r2SCAN + spin-orbit coupling gives Li₃LuBr₆ (C2) a spin splitting of the valence band of 0.00 meV, a conduction band spin-splitting energy of 0.00 meV and a spin-splitting parameter α of the conduction band of 0.06 eV Å.

r2SCAN + spin-orbit coupling predicts that K₃Y₃ZrS₈ (R3̄m) has a spin splitting of the valence band of 0.00 meV, a spin-splitting parameter α of the valence band of 0.00 eV Å, a conduction band spin-splitting energy of 0.00 meV and a spin-splitting parameter α of the conduction band of 0.00 eV Å.

r2SCAN + spin-orbit coupling gives Bi₃(Se₂O₅)(SeO₃)₃F (P2₁) a spin splitting of the valence band of 4 meV, a conduction band spin-splitting energy of 65 meV and a spin-splitting parameter α of the conduction band of 0.45 eV Å.

r2SCAN + spin-orbit coupling predicts that Tutton salt Rb₂Mg(SO₄)₂·6H₂O has a spin splitting of the valence band of 0.00 meV, a spin-splitting parameter α of the valence band of 0.00 eV Å, a conduction band spin-splitting energy of 0.00 meV and a spin-splitting parameter α of the conduction band of 0.00 eV Å.

r2SCAN + spin-orbit coupling predicts that In₅BrCl₄ (I4/m) has a spin splitting of the valence band of 0.00 meV, a spin-splitting parameter α of the valence band of 0.00 eV Å, a conduction band spin-splitting energy of 0.00 meV and a spin-splitting parameter α of the conduction band of 0.00 eV Å.

r2SCAN + spin-orbit coupling gives TlHgO (C2/m) a spin splitting of the valence band of 0.00 meV, a spin-splitting parameter α of the valence band of 0.00 eV Å, a conduction band spin-splitting energy of 0.00 meV and a spin-splitting parameter α of the conduction band of 0.00 eV Å.

r2SCAN + spin-orbit coupling predicts that In2Sn2Se5 (C2/m) has a spin splitting of the valence band of 0.00 meV, a spin-splitting parameter α of the valence band of 0.00 eV Å, a conduction band spin-splitting energy of 0.00 meV and a spin-splitting parameter α of the conduction band of 0.00 eV Å.

r2SCAN + spin-orbit coupling predicts that C₁₂H₁₆ClN₃O₂S (P1̄) has a spin splitting of the valence band of 0.00 meV, a spin-splitting parameter α of the valence band of 0.00 eV Å, a conduction band spin-splitting energy of 0.00 meV and a spin-splitting parameter α of the conduction band of 0.00 eV Å.

r2SCAN + spin-orbit coupling gives C9H16O5Si2 (C2/c) a spin splitting of the valence band of 0.00 meV, a spin-splitting parameter α of the valence band of 0.00 eV Å, a conduction band spin-splitting energy of 0.00 meV and a spin-splitting parameter α of the conduction band of 0.00 eV Å.

r2SCAN + spin-orbit coupling predicts that Ir₄Ge₅ (P4̄c2) has a spin splitting of the valence band of 8 meV, a conduction band spin-splitting energy of 0.00 meV and a spin-splitting parameter α of the conduction band of 0.13 eV Å.

r2SCAN + spin-orbit coupling gives calcium ferrite-type MgAl₂O₄ a spin splitting of the valence band of 0.00 meV, a spin-splitting parameter α of the valence band of 0.00 eV Å, a conduction band spin-splitting energy of 0.00 meV and a spin-splitting parameter α of the conduction band of 0.00 eV Å.

r2SCAN + spin-orbit coupling gives Hg₂GeS (R3m) a spin splitting of the valence band of 8 meV and a conduction band spin-splitting energy of 33 meV.

r2SCAN + spin-orbit coupling gives Ba₃AlP₃ (P2₁/c) a spin splitting of the valence band of 0.00 meV, a spin-splitting parameter α of the valence band of 0.00 eV Å, a conduction band spin-splitting energy of 0.00 meV and a spin-splitting parameter α of the conduction band of 0.00 eV Å.

r2SCAN + spin-orbit coupling gives YIn₃Se₆ (P2₁/m) a spin splitting of the valence band of 0.00 meV, a spin-splitting parameter α of the valence band of 0.00 eV Å, a conduction band spin-splitting energy of 0.00 meV and a spin-splitting parameter α of the conduction band of 0.00 eV Å.

r2SCAN + spin-orbit coupling gives AgHg₂PO₄ (Pbam) a spin splitting of the valence band of 0.00 meV, a spin-splitting parameter α of the valence band of 0.00 eV Å, a conduction band spin-splitting energy of 0.00 meV and a spin-splitting parameter α of the conduction band of 0.00 eV Å.

r2SCAN + spin-orbit coupling predicts that LiGa(BO₃)(OH)·H₂O (Cc) has a spin splitting of the valence band of 2 meV and a conduction band spin-splitting energy of 0.00 meV.

r2SCAN + spin-orbit coupling gives NaTaSeS (P63mc) a spin splitting of the valence band of 0.00 meV and a conduction band spin-splitting energy of 45 meV.

r2SCAN + spin-orbit coupling predicts that HgZn₃Te₄ (Pmn2₁) has a spin splitting of the valence band of 0.00 meV, a spin-splitting parameter α of the valence band of 0.08 eV Å, a conduction band spin-splitting energy of 0.00 meV and a spin-splitting parameter α of the conduction band of 0.21 eV Å.

r2SCAN + spin-orbit coupling gives C₂₃H₁₄Br₂O (P1̄) a spin splitting of the valence band of 0.00 meV, a spin-splitting parameter α of the valence band of 0.00 eV Å, a conduction band spin-splitting energy of 0.00 meV and a spin-splitting parameter α of the conduction band of 0.00 eV Å.

r2SCAN + spin-orbit coupling predicts that K₂NaTlCl₆ (P2₁/c) has a spin splitting of the valence band of 0.00 meV, a spin-splitting parameter α of the valence band of 0.00 eV Å, a conduction band spin-splitting energy of 0.00 meV and a spin-splitting parameter α of the conduction band of 0.00 eV Å.

r2SCAN + spin-orbit coupling gives CoAsP (P2₁/c) a spin splitting of the valence band of 0.00 meV, a spin-splitting parameter α of the valence band of 0.00 eV Å, a conduction band spin-splitting energy of 0.00 meV and a spin-splitting parameter α of the conduction band of 0.00 eV Å.

r2SCAN + spin-orbit coupling gives C₂₆H₂₄N₂O₄ (P1̄) a spin splitting of the valence band of 0.00 meV, a spin-splitting parameter α of the valence band of 0.00 eV Å, a conduction band spin-splitting energy of 0.00 meV and a spin-splitting parameter α of the conduction band of 0.00 eV Å.

r2SCAN + spin-orbit coupling gives NaHgAlCl₄ (P2₁/m) a spin splitting of the valence band of 0.00 meV, a spin-splitting parameter α of the valence band of 0.00 eV Å, a conduction band spin-splitting energy of 0.00 meV and a spin-splitting parameter α of the conduction band of 0.00 eV Å.

r2SCAN + spin-orbit coupling predicts that C₁₀H₈N₂O₃S (P1̄) has a spin splitting of the valence band of 0.00 meV, a spin-splitting parameter α of the valence band of 0.00 eV Å, a conduction band spin-splitting energy of 0.00 meV and a spin-splitting parameter α of the conduction band of 0.00 eV Å.

r2SCAN + spin-orbit coupling predicts that MgIn₂F₄ (C2/c) has a spin splitting of the valence band of 0.00 meV, a spin-splitting parameter α of the valence band of 0.00 eV Å, a conduction band spin-splitting energy of 0.00 meV and a spin-splitting parameter α of the conduction band of 0.00 eV Å.

r2SCAN + spin-orbit coupling gives Ca10(AsO4)6Se (P-3) a spin splitting of the valence band of 0.00 meV, a spin-splitting parameter α of the valence band of 0.00 eV Å, a conduction band spin-splitting energy of 0.00 meV and a spin-splitting parameter α of the conduction band of 0.00 eV Å.

r2SCAN + spin-orbit coupling gives Na2Rh2SnO6 (C2/m) a spin splitting of the valence band of 0.00 meV, a spin-splitting parameter α of the valence band of 0.00 eV Å, a conduction band spin-splitting energy of 0.00 meV and a spin-splitting parameter α of the conduction band of 0.00 eV Å.

r2SCAN + spin-orbit coupling gives C₁₃H₁₁N₃O₃ (Pc) a spin splitting of the valence band of 0.00 meV and a conduction band spin-splitting energy of 0.00 meV.

r2SCAN + spin-orbit coupling predicts that Cs₂SnI₅Cl (I4mm) has a spin splitting of the valence band of 3 meV, a spin-splitting parameter α of the valence band of 0.11 eV Å, a conduction band spin-splitting energy of 7 meV and a spin-splitting parameter α of the conduction band of 0.33 eV Å.

r2SCAN + spin-orbit coupling gives FrBe₂F₅ (C2) a spin splitting of the valence band of 28 meV, a spin-splitting parameter α of the valence band of 0.13 eV Å and a conduction band spin-splitting energy of 0.00 meV.

r2SCAN + spin-orbit coupling predicts that Tl(HF)₂(AsF₆)F₂ (P2₁/c) has a spin splitting of the valence band of 0.00 meV, a spin-splitting parameter α of the valence band of 0.00 eV Å, a conduction band spin-splitting energy of 0.00 meV and a spin-splitting parameter α of the conduction band of 0.00 eV Å.

r2SCAN + spin-orbit coupling gives SrMgZn₂O₄ (I4̄2m) a spin splitting of the valence band of 0.00 meV and a conduction band spin-splitting energy of 0.00 meV.